| Compound | Space group | System | Method | Remark | Result |
|---|---|---|---|---|---|
| disilicon dinitride oxide(100) slab | Cmc21, orthorhombic | sinoite structure, axes c < b < a, 17.8 Å slab, relaxed in the 1×1 cell, a cut that shares one atomic plane's atoms between the two sides, with O outermost on both sides, for the N atom 1.34 Å below the outermost atom | r²SCAN | may depend on the slab's thickness; the clean faces are a reconstruction, which may need heat to form; the slab may have begun to change phase, so it may depend on the thickness | outward displacement from the ideal bulk position 0.02 Å; in-plane displacement from the bulk position 0.55 Å; q_Bader -2.31 e; shortest N-Si interatomic distance 1.714 Å |
| gaseous ReO(OH) | - | name: hydroxooxorhenium | G0W0@ωB97X-D3(BJ)//ωB97X-D3(BJ) | not checked against measurements | E_B of occupied level 7 (numbered from the HOMO, degenerate levels grouped) 14.2 eV; E_B of occupied level 8 (numbered from the HOMO, degenerate levels grouped) 14.4 eV; E_B of occupied level 9 (numbered from the HOMO, degenerate levels grouped) 14.7 eV; E_B of occupied level 10 (numbered from the HOMO, degenerate levels grouped) 18.9 eV; E_B of occupied level 11 (numbered from the HOMO, degenerate levels grouped) 28.8 eV; E_B of occupied level 12 (numbered from the HOMO, degenerate levels grouped) 31.8 eV |
| the reaction WBr5* → WBr4* + Br* on Si-terminated tetragonal WSi2(112) precovered with 5.6 I per nm² | - | 1.24 nm² cell | harmonic transition-state theory on RPBE//rev-vdW-DF2 | the layer has a lower arrangement that the search missed; the surface itself rearranges; the layer rearranges into a higher form than its reference, and a lower one may exist; may include a further rebuilding of the surface; any barrier to entering the layer is left out; may be too fast, as any rise to the separated fragments isn't counted | log10 of the unblocked reaction probability per gas-surface encounter at 300 °C (no blocking by the layer) -21.9 |
| aqueous oxidation of the Si-Si bond of SiF3-SiH2BH3⁻ (a cluster model of boron-doped silicon) by H2O2 | - | stepwise oxidation mechanism, 3 additional explicit waters, etchant concentration 1 mol/L | LC-ωPBE-D3(BJ)/SMD//B3LYP-D4 | this method missed its lab check; in ωB97M-V/SMD it lies below a neighboring minimum, so is no barrier from that side | ΔG‡(TS1) vs. separated reactants (Si–O formation + H transfer, 25 °C) 51.3 kJ/mol |
| Ga_i in amorphous ZrO2 | - | average of the lowest-energy sites of the cells | DD-PBE0 on r²SCAN geometries | not checked against measurements; a learned potential made the glass; a charge between them is left out, as it didn't stay on the guest | (3+/+) defect level above the top of the valence band 3.97 eV |
| interstitial O near the interface of orthorhombic Hf0.5Zr0.5O2(100) on amorphous Al2O3 | - | 0.6 Å into the orthorhombic Hf0.5Zr0.5O2 from interface 1, bonded to 1 Hf + 1 O + 1 Zr at charge 0, bonded to 2 Al + 1 Hf + 1 Zr at charge -2 | TASK | one site in one model; the defect moves or rebonds away from this site; its depth differs with its charge; the same calculation in HSE06 missed its lab check | E(0/-2) − E_v, orthorhombic Hf0.5Zr0.5O2 1.58 eV |
| adsorbate-free W (110) facet | - | Cl atom (bonded to 3 W of the surface) of the adsorbed product of the step TiCl4 → TiCl3* + Cl*, surface concentration Γ = 0.88 nm⁻² | r²SCAN ΔSCF on r²SCAN+rVV10 geometries | its lab check passed, but had no case like this; the product may have lower forms | BE(Cl 2p3/2) relative to the Fermi edge with single-line experimental calibration 199.57 eV |
| reaction 5 Ti(N(CH3)2)4(g) + 3 SiH4(g) → Ti5Si3(s) + 20 CH3NCH2(g) + 16 H2(g) | - | - | CCSD(T) with measured sublimation enthalpies and rev-vdW-DF2's formation energy of the solid | - | enthalpy change of the reaction at 298 K 22.77 eV |
| a 6-atom Mn cluster on bare C54-TiSi2(001) | - | lowest form found, unreacted with the surface | RPBE | the same calculation in r2SCAN+rVV10 missed its lab check; rests on an intact structure that is metastable against reacting with the surface; the thin slab distorts; the surface is metastable, as it has a lower form | E_b/n relative to isolated adatoms (positive = attractive) 0.56 eV; detachment energy of one atom to an isolated adatom 0.76 eV; E_b = (E_slab + n E_atom − E_cluster/slab)/n 2.72 eV; energy required to break up into separate 4- and 2-atom clusters on the surface 0.60 eV; energy required to break up into separate 3- and 3-atom clusters on the surface 0.09 eV |
| clean (110)-oriented RuAl surface | - | surface Ru atom (bonded to 6 Al and 4 Ru, and to Pt of the adsorbate; level with the adsorbate-free surface's top heavy atom) beside intact adsorbed Pt(MeCp)Me3, surface concentration Γ = 1.00 nm⁻² | RPBE ΔSCF on r²SCAN+rVV10 geometries | its lab check passed, but had no case like this; partly dissociated, with a bond stretched by over 18%; its calibration, in a metal, may not carry over; at best metastable, as a reacted form is lower | BE(Ru 3d5/2) relative to the Fermi edge with single-line experimental calibration 278.79 eV |
| amorphous In-Ga-Zn oxide (In:Ga:Zn = 5:1:3) | - | metal with a share of the trapped electrons at an O vacancy holding one H (charge -1; with two electrons trapped on metals) | r²SCAN ΔSCF | not checked against measurements; a learned potential made the glass; without the cell's charged background, about 0.2 eV higher per unit of positive charge; most sites may ionize in a larger cell; most sites are probably less stable than at charge +1 | In 3d core-level shift (CLS) averaged over the 20 sites with 4 O as bonded neighbours and referenced to the mean In binding energy in the defect-free film -0.31 eV; In 3d core-level shift (CLS) averaged over the 6 sites with 5 O as bonded neighbours and referenced to the mean In binding energy in the defect-free film -0.44 eV |
| wurtzite zinc monoxide | - | gallium substitutional on zinc next to a nitrogen substitutional on oxygen, most stable configuration of each charge state | DD-r²SCAN | not checked against measurements | algebraically smallest eigenvalue of P_ij, the elastic dipole tensor, in the 0 charge state (positive if the crystal expands) -0.5 eV; middle principal value of the elastic dipole tensor P_ij at q = 0 (positive = expands the crystal) -0.3 eV; highest principal component of the elastic dipole tensor, P_max (charge state 0, positive for expansion of the host) -0.2 eV |